We ran rev-vdW-DF2//r2SCAN+rVV10 on the etch step (*Si)SiBr3 + HBr(g) → *SiH + SiBr4(g) (HBr breaking the last Si-Si back bond; once the site has reacted with 2 HBr) on H/Si(100)-(2×1) with H-Si-Si-H dimers (1.18 nm² surface cell) (remark: r2SCAN+rVV10 missed its lab check on barriers; a lower path may exist) and found that its E_act (adsorbed reactants → TS) is 1.66 eV, its barrier height relative to the separated reactants is 1.44 eV and its overall E_a (max. rise from any state to a later one, incl. desorption) is 1.66 eV.
We ran DFT-PBEsol on the Ir adatom on Si-terminated MnP-type IrSi(011) (ideal cut, lowest-energy termination) (remark: the same calculation in r2SCAN missed its lab check on pure metals' adatoms; the perfect crystal would probably distort at 0 K; the crystal distorts easily, so it may depend on the cell) and found that its E_m (⊥ [100]) is 1.52 eV.
When the reaction Ru(EtCp)2* → Ru(EtCp)* + (EtCp)* on Ru(0001) precovered with 5.0 O per nm² (surface cell area 1.59 nm²) is calculated with optB88-vdW//rev-vdW-DF2 (remark: the same calculation in rev-vdW-DF2 missed its lab check on clean surfaces' barriers; a lower path, on which other bonds change too, may exist; the path may rise further; any barrier to entering the layer is left out; only an estimate, as no saddle converged), the E_TS relative to the gas-phase reactant is 0.26 eV.
We ran transition-state theory on rev-vdW-DF2//r2SCAN+rVV10 on the reaction [C6H6N]* + Mo(NMe2)4 → NMe2* + [C6H6N]Mo(NMe2)3 (Mo(NMe2)4 = tetrakis(dimethylamido)molybdenum) at a full inhibitor layer of aniline (bound by aniline → C6H6N* + ½ H2; 4.5 per nm²) on clean (100) surface of TiN (A = 1.78 nm², P = 10 Pa) (remark: not checked against measurements; from a constrained structure, not a true saddle; its electronic state is in doubt; with estimated vibrations) and found that its Arrhenius activation energy at 250 °C, relative to the adsorbed state is 4.56 eV and its common logarithm of the forward reaction rate coefficient (per second, from the adsorbed state) at 250 °C is -35.9.
We ran CCSD(T)//ωB97X-D3(BJ) on the SnCl₂(NH₂)⁺ + NH₂ + 2e⁻ channel in electron ionization of gas-phase SnCl₂(NH₂)₂ (remark: not checked against measurements) and found that its 0 K thermochemical threshold energy is 11.10 eV.
We ran B2GP-PLYP-D3(BJ)//ωB97X-D3(BJ) on the gas-phase dissociative electron attachment e⁻ + InH2(hmds) → InH(hmds)⁻ + H (hmds: bis(trimethylsilyl)amido) (remark: not checked against measurements) and found that its 0 K thermochemical threshold energy is 0.88 eV.
We ran HSE06-D3//r2SCAN+rVV10 on Pt(acac)2 adsorbed on hydroxylated α-Al2O3(0001), with 15.3 bridging OH per nm² (coverage 0.73 per nm², intact) (remark: not checked against measurements) and found that its adsorption energy (negative if bound) is -1.79 eV.
We ran r2SCAN+rVV10//rev-vdW-DF2 on Ta–ligand bond breaking in Ta(N(CH₃)₂)5* to form Ta(N(CH₃)₂)4* and N(CH₃)₂* on the Al-terminated Al₃Ta(110) slab (remark: this method puts whole depositions too far uphill) and found that its ΔE_rxn (species adsorbed separately) is -2.08 eV.
When Fe on Ti's site in anatase TiO2 in I41/amd (charge -2, spin 2, about D2d symmetry, nucleus: O with 2 Ti at 1.87 to 1.88 Å and 1 Fe at 2.11 Å, 2.11 Å from the atom with the most spin, mean of 2 alike) is calculated with DFT-HSE06, the ¹⁷O A-tensor eigenvalue of smallest magnitude is -7.54 MHz, the ¹⁷O principal hyperfine coupling constant (middle by magnitude) is -8.89 MHz, the largest-magnitude principal value of the ¹⁷O hyperfine tensor is -13.8 MHz and the core spin-polarisation contribution to A_iso(¹⁷O) is 1.75 MHz.
When scandium-doped Hf₀.₅Zr₀.₅O₂ in the polar Pca2_1 phase, Sc on 6.25% of cation sites with compensating V_O on 1.56% of O sites (ε_biax = +3%, (111) film, one Hf₁₅Zr₁₅Sc₂O₆₃ SQS, monodomain, axes: 1 long, 3 along P (P = 0 in fluorite)) is calculated with DFT-PBEsol (remark: not checked against measurements), the elastic constant C11 is 233 GPa, the elastic constant C22 is 343 GPa, the elastic constant C33 is 353 GPa, the elastic constant C23 is 99 GPa, the elastic constant C13 is 56 GPa and the elastic constant C12 is 74 GPa.
When a surface Cu atom (bonded to 2 H and 9 Cu; 0.1 Å above the adsorbate-free surface's top heavy atom) beside the adsorbed product of the step H2 → H* + H* (H2 dissociates at a bond to H) on bare Cu(111) (coverage 1.14 per nm²) is calculated with r2SCAN on r2SCAN+rVV10 geometries (remark: the product may have lower forms), the Bader effective charge of copper in the ground state is 0.17 e and the final-state Bader charge of Cu, including the core-hole charge is 0.68 e.
We ran rev-vdW-DF2//r2SCAN+rVV10 on the reaction Hf* + 4 Cl* + 2 NMe3(g) → Hf vacancy + HfCl4(NMe3)2(g) at a top Hf atom (originally bonded to 4 O and 3 Cl) on m-HfO₂(1̄11) chlorinated to 9.2 Cl per nm² (1.31 nm² surface cell) (remark: not checked against measurements; includes the strain of a crowded layer; may include a rearrangement of the surface) and found that its overall reaction energy, normalised to the number of atoms removed is -0.83 eV.